First-principles data

Compound  System  Method  Remark  Result
amorphous SiO2 (OH/Si = 1/6, modeled as Si36O75H6)  reaction Si-O + HBr → Si-Br + H-O of one molecule with one Si-O bond, reacted state of a reactive Si–O bond of 1.61 Å, one chosen for a low product, attacked Si bound to 4 O, leaving O bound to 2 Si, angle 141° to the bond  r2SCAN+rVV10  the glass is a bond-switching model  Bader atomic charge Q of the attacked silicon centre 3.14 e; partial charge (Bader) on the leaving O -1.48 e; AIM charge on the bromine atom from the reactant molecule -0.68 e; QTAIM charge of the transferred H atom 0.67 e
non-crystalline Zn2SiO4  reaction Si-O + CH3OH → Si-OCH3 + H-O of one molecule with one Si-O bond, 1.58 Å Si–O bond, the one site taken for a low TS, attacked Si neighbours 4 O, leaving O neighbours 1 Si and 1 Zn, 136° to the bond, FS  r2SCAN+rVV10  a learned potential made the glass; other bonds change too; the attacked bond doesn't fully break  Bader atomic charge Q of the attacked silicon centre 3.25 e; partial charge (Bader) on the leaving O -1.39 e; AIM charge on the oxygen atom from the reactant molecule -1.34 e; QTAIM charge of the transferred H atom 0.63 e
non-crystalline ZrSiO4  reaction Si-O + H2 → Si-H + H-O of one molecule with one Si-O bond, at one 1.67 Å bond picked for a low product, with the attacked Si bonded to 4 O, and the leaving O to 1 Si and 2 Zr at angles of 98° and 105° to the bond, at the transition state  r2SCAN+rVV10  a learned potential made the glass  Bader atomic charge Q of the attacked silicon centre 3.16 e; partial charge (Bader) on the leaving O -1.27 e; q_Bader(attacking H of the molecule) -0.28 e; QTAIM charge of the transferred H atom 0.24 e
amorphous SiO2 (low density)  reaction Si-O + HCl → Si-Cl + H-O of one molecule with one Si-O bond, for one 1.63 Å bond taken as typical, leaving O linking 2 Si at 127°, attacked Si 4-fold coordinated by O, before uptake of the gas molecule  r2SCAN+rVV10  the glass is a bond-switching model  Bader atomic charge Q of the attacked silicon centre 3.26 e; partial charge (Bader) on the leaving O -1.62 e
low-k organosilicate glass (SiCOH) with a 1:3 CH3:Si ratio (Si30C10O55H30 supercell)  reaction Si-CH3 + H2S → Si-SH + CH4 of one molecule with one Si-CH3 bond, product state for one representative 1.84 Å Si–C bond, attacked Si initially coordinated by 3 O and 1 C, leaving C by 3 H and 1 Si at 107°, 113° and 114° to that bond  r2SCAN+rVV10  the glass is a bond-switching model  Bader atomic charge Q of the attacked silicon centre 3.13 e; AIM charge on the sulfur atom from the reactant molecule -0.67 e
Si40O70 model of amorphous SiOₓ with x = 1.75  reaction Si-O + HCl → Si-Cl + H-O of one molecule with one Si-O bond, at the saddle point for breaking a typical 1.63 Å bond between the Si under attack (4 O neighbors) and the leaving O (2 Si neighbors, bond angle 137°)  r2SCAN+rVV10  the glass is a bond-switching model  Bader atomic charge Q of the attacked silicon centre 3.20 e; partial charge (Bader) on the leaving O -1.54 e; AIM charge on the chlorine atom from the reactant molecule -0.70 e; QTAIM charge of the transferred H atom 0.65 e
hydrogenated amorphous silicon carbonitride (SiCN:H) with 21% H (modelled as Si46N32C26H28)  reaction Si-N + HCl → Si-Cl + H-N of one molecule with one Si-N bond, at one 1.79 Å bond picked for a low product, with the attacked Si bonded to 1 H and 3 N, and the leaving N to 3 Si at angles of 89° and 120° to the bond, in the product  r2SCAN+rVV10  the glass is a bond-switching model  Bader atomic charge Q of the attacked silicon centre 2.96 e; partial charge (Bader) on the leaving N -2.00 e; AIM charge on the chlorine atom from the reactant molecule -0.78 e; QTAIM charge of the transferred H atom 0.44 e
amorphous Si52N56H16 (a model of Si-rich SiN:H at 13 at.% H concentration)  reaction Si-Si + HCl → Si-Cl + H-Si of one molecule with one Si-Si bond, at one 2.41 Å bond picked as typical, with the attacked Si bonded to 1 H, 2 N and 1 Si, and the leaving Si to 3 N and 1 Si at angles of 107°, 110° and 111° to the bond, with the molecule beside it, before it reacts  r2SCAN+rVV10  the glass is a bond-switching model  Bader atomic charge Q of the attacked silicon centre 2.14 e; partial charge (Bader) on the leaving Si 2.37 e; AIM charge on the chlorine atom from the reactant molecule -0.48 e; QTAIM charge of the transferred H atom 0.35 e
hydrogenated amorphous silicon carbide (SiC:H) with 42% H (modelled as Si40C44H60)  reaction Si-C + HBr → Si-Br + H-C of one molecule with one Si-C bond, at one 1.9 Å bond picked for a low transition state, with the attacked Si bonded to 4 C, and the leaving C to 4 Si at angles of 84°, 104° and 136° to the bond, with the molecule beside it, before it reacts  r2SCAN+rVV10  the glass is a bond-switching model; the molecule is no longer intact at the start  Bader atomic charge Q of the attacked silicon centre 2.77 e; partial charge (Bader) on the leaving C -2.33 e; AIM charge on the bromine atom from the reactant molecule -0.67 e; QTAIM charge of the transferred H atom 0.19 e
non-crystalline Si4O5N2  reaction Si-N + H2 → Si-H + H-N of one molecule with one Si-N bond, at one 1.8 Å bond picked for a low transition state, with the attacked Si bonded to 3 N and 1 O, and the leaving N to 3 Si at angles of 88° and 129° to the bond, with the molecule beside it, before it reacts  r2SCAN+rVV10  a learned potential made the glass  Bader atomic charge Q of the attacked silicon centre 3.09 e; partial charge (Bader) on the leaving N -2.31 e; q_Bader(attacking H of the molecule) -0.01 e; QTAIM charge of the transferred H atom 0.01 e
fluorosilicate glass (SiOF) with 7 atomic percent fluorine (model composition Si36F8O68)  reaction Si-O + HBr → Si-Br + H-O of one molecule with one Si-O bond, at one 1.59 Å bond picked as typical, with the attacked Si bonded to 1 F and 3 O, and the leaving O to 2 Si at an angle of 153° to the bond, in the product  r2SCAN+rVV10  the glass is a bond-switching model; the attacked bond doesn't fully break  Bader atomic charge Q of the attacked silicon centre 3.16 e; partial charge (Bader) on the leaving O -1.52 e; AIM charge on the bromine atom from the reactant molecule -0.67 e; QTAIM charge of the transferred H atom 0.69 e
non-crystalline La2Si2O7  reaction Si-O + CH3OH → Si-OCH3 + H-O of one molecule with one Si-O bond, at one 1.63 Å bond picked for a low transition state and for a low product, with the attacked Si bonded to 4 O, and the leaving O to 1 Si and 2 La at angles of 100° and 130° to the bond, before the molecule comes  r2SCAN+rVV10  a learned potential made the glass  Bader atomic charge Q of the attacked silicon centre 3.22 e; partial charge (Bader) on the leaving O -1.53 e
amorphous MgSiO3  reaction Si-O + HBr → Si-Br + H-O of one molecule with one Si-O bond, at one 1.61 Å bond picked as typical, with the attacked Si bonded to 4 O, and the leaving O to 1 Si and 2 Mg at angles of 112° and 125° to the bond, in the product  r2SCAN+rVV10  a learned potential made the glass; other bonds change too; the molecule splits at another bond first  Bader atomic charge Q of the attacked silicon centre 3.13 e; partial charge (Bader) on the leaving O -1.44 e; AIM charge on the bromine atom from the reactant molecule -0.76 e; QTAIM charge of the transferred H atom 0.61 e
hybrid organosilica glass (SiCOH) with CH2 substituted for one in four bridging oxygens (simulation cell Si32C16O48H32)  reaction Si-C + H2S → Si-SH + H-C of one molecule with one Si-C bond, reactant state with the molecule at one bond selected as typical: 1.86 Å long, 2 O and 2 C on the attacked Si, 2 H and 2 Si on the outgoing C, whose other bonds lie at 107°, 110° and 115° to it  r2SCAN+rVV10  the glass is a bond-switching model  Bader atomic charge Q of the attacked silicon centre 3.04 e; partial charge (Bader) on the leaving C -1.43 e; AIM charge on the sulfur atom from the reactant molecule 0.03 e; QTAIM charge of the transferred H atom -0.01 e
a-Si:H with 10 at.% H (H12Si108 model)  reaction Si-H + HBr → Si-Br + H2 of one molecule with one Si-H bond, at one 1.5 Å bond picked for a low product, with the attacked Si bonded to 1 H and 3 Si, and the leaving H to 1 Si, with the molecule beside it, before it reacts  r2SCAN+rVV10  a learned potential made the glass  Bader atomic charge Q of the attacked silicon centre 0.74 e; partial charge (Bader) on the leaving H -0.63 e; AIM charge on the bromine atom from the reactant molecule -0.19 e; QTAIM charge of the transferred H atom 0.12 e
amorphous HfSiO4  reaction Si-O + NH3 → Si-NH2 + H-O of one molecule with one Si-O bond, at one 1.62 Å bond picked as typical, with the attacked Si bonded to 4 O, and the leaving O to 2 Si at an angle of 133° to the bond, at the transition state  r2SCAN+rVV10  a learned potential made the glass; other bonds change too; a higher saddle may lie on the way; the search may have missed a lower form  Bader atomic charge Q of the attacked silicon centre 3.22 e; partial charge (Bader) on the leaving O -1.48 e; AIM charge on the nitrogen atom from the reactant molecule -1.57 e; QTAIM charge of the transferred H atom 0.61 e